{"compound": "first intermediate of Zr–O bond scission in Zr(OH)3-OZr(OH)3 (ZrO2 cluster model) by aqueous HF2⁻", "system": "1 further explicit water, etchant at 1 mol/L, a path on which the metal first binds the new group; at this point: with the bond whole and a new group other than water on the metal", "method": "B3LYP-D4/C-PCM", "Zr–O distance to the leaving group [angstrom]": 1.974, "Zr–F distance to the incoming group [angstrom]": 2.005, "angle between the newly bound group and the leaving group at the reaction center [°]": 98}
{"compound": "the second transition state in the aqueous cleavage of the Zr-O bond of Zr(OSiH3)2(OH)-OSiH3 (a cluster model of a silicate of Zr) by HF", "system": "3 further explicit waters, etchant at 1 mol/L, a path on which the metal first binds the new group; at this point: 2 H transfers", "method": "B3LYP-D4/C-PCM", "Zr–O distance to the leaving group [angstrom]": 2.206, "absolute value of the imaginary frequency [cm^-1]": 875}
{"compound": "first transition state in the aqueous cleavage of the Zr-O bond of ZrF3-OSi(OH)3 (a cluster model of a silicate of Zr) by HF", "system": "3 further explicit waters, etchant at 1 mol/L, a path on which the metal first binds the new group; at this point: Zr-F forms and H transfer", "method": "B3LYP-D4/C-PCM", "Zr–O distance to the leaving group [angstrom]": 2.028, "absolute value of the imaginary frequency [cm^-1]": 69, "incipient Zr–F bond length [angstrom]": 2.922, "∠(incoming group···central atom–leaving group) [°]": 70}
{"compound": "third intermediate of the wet etch of ZrO2 by aqueous HF2⁻, for cleavage of the Zr-O bond of the cluster Zr(OH)3-OZr(OH)3", "system": "no further explicit waters, etchant at 1 mol/L, a path on which the metal first binds the new group; at this point: with the bond whole and a new group other than water on the metal", "method": "B3LYP-D4/C-PCM", "Zr–O distance to the leaving group [angstrom]": 2.174}
{"compound": "first saddle point on the reaction path for Zr–O bond rupture by HCl in water-solvated Zr(OH)F2-OZr(OH)3 (cluster model for ZrO2)", "system": "3 further explicit waters, etchant at 1 mol/L, its parts already together, a path on which the metal first binds the new group; at this point: Zr-Cl forms", "method": "B3LYP-D4/C-PCM", "Zr–O distance to the leaving group [angstrom]": 2.101, "absolute value of the imaginary frequency [cm^-1]": 73, "incipient Zr–Cl bond length [angstrom]": 3.431, "∠(incoming group···central atom–leaving group) [°]": 75}
{"compound": "first transition state in the aqueous cleavage of the Zr-O bond of Zr(OSiH3)2(OH)-OSiH3 (a cluster model of a silicate of Zr) by HF with H3O⁺", "system": "3 further explicit waters, etchant at 1 mol/L, its parts already together, a path on which the metal first binds the new group; at this point: Zr-F forms", "method": "B3LYP-D4/C-PCM", "Zr–O distance to the leaving group [angstrom]": 1.982, "absolute value of the imaginary frequency [cm^-1]": 133, "incipient Zr–F bond length [angstrom]": 2.590, "∠(incoming group···central atom–leaving group) [°]": 74}
{"compound": "second intermediate species formed as H3PO4 splits the zirconium–oxygen bond of Zr(OH)2F-OZr(OH)3 (a cluster mimicking ZrO2) in aqueous solution", "system": "3 further explicit waters, etchant at 1 mol/L, a path on which the metal first binds the new group; at this point: with the bond whole and a new group other than water on the metal", "method": "B3LYP-D4/C-PCM", "Zr–O distance to the leaving group [angstrom]": 2.206}